## Cs2Pd2Au [R-3m]
r²SCAN+rVV10 results
net magnetization: 0.05 μB per atom

## V4Mn5Ga [P4/mmm]
r²SCAN results
net magnetization: 0.00 μB per atom

## ReF6 [Pnma]
r²SCAN+rVV10 results
net magnetization: 0.14 μB per atom

## Ni3PdO [Pm-3m]
r²SCAN results
net magnetization: 0.37 μB per atom

## BiTi4S8 [F-43m]
r²SCAN results
net magnetization: 0.23 μB per atom

## VFeNiIr [Pmmm]
r²SCAN results
net magnetization: 0.44 μB per atom

## Ti3MnAl2 [Cmmm]
r²SCAN results
net magnetization: 0.17 μB per atom

## Mg2ZnMnO4 [I-42m]
r²SCAN+U results
net magnetization: 0.00 μB per atom

## Cu2Ge3O8 [C2/m]
r²SCAN results
net magnetization: 0.00 μB per atom

## B19 Ti2NiCu [Pmm2]
r²SCAN results
net magnetization: 0.00 μB per atom

## Mn12O5F19 [P1]
r²SCAN+U results
net magnetization: 1.53 μB per atom

## Tl2Pu2Cl7 [Cmmm]
r²SCAN+rVV10 results
net magnetization: 1.00 μB per atom

## Tl3UNp2S6 [C2/m]
r²SCAN+rVV10 results
net magnetization: 0.92 μB per atom

## Ba2Y2CuPtO8 [Pnma]
r²SCAN results
net magnetization: 0.00 μB per atom

## KFeTeO6 [P312]
r²SCAN+U results
net magnetization: 0.33 μB per atom

## YbSbO3 [R-3]
r²SCAN results
net magnetization: 0.00 μB per atom

## NiVTe2 [Cmce]
r²SCAN+rVV10 results
net magnetization: 0.00 μB per atom

## NiPd8Al2 [Immm]
r²SCAN results
net magnetization: 0.00 μB per atom

## Li2FeIn(P2O7)2 [P1]
r²SCAN+U results
net magnetization: 0.00 μB per atom

## La2Ni3RhSn4 [P-4m2]
r²SCAN results
net magnetization: 0.08 μB per atom

## Sc4HfCu5 [P4/mmm]
r²SCAN results
net magnetization: 0.03 μB per atom

## Ti4PtZn3 [Pmma]
r²SCAN results
net magnetization: 0.00 μB per atom

## La2MnRh3As4 [P-4m2]
r²SCAN results
net magnetization: 0.00 μB per atom

## NiP3O9 [Pbcm]
r²SCAN+U results
net magnetization: 0.00 μB per atom

## Cs2LiHfSb2 [Ibam]
r²SCAN+rVV10 results
net magnetization: 0.00 μB per atom

## Mg2NiIrO6 [P2_1/c]
r²SCAN+U results
net magnetization: 0.10 μB per atom

## HgIn2PaI6 [R3]
r²SCAN+rVV10 results
net magnetization: 0.10 μB per atom

## MgFeGeO4 [Imma]
r²SCAN+U results
net magnetization: 0.00 μB per atom

## Nb6NiRu [Pm-3]
r²SCAN results
net magnetization: 0.04 μB per atom

## LaCo3CuC [P6/mmm]
r²SCAN results
net magnetization: 0.05 μB per atom

## CrNi12Sb3 [P4/mmm]
r²SCAN results
net magnetization: 0.24 μB per atom

## Y2AuAl3 [Cm]
r²SCAN results
net magnetization: 0.09 μB per atom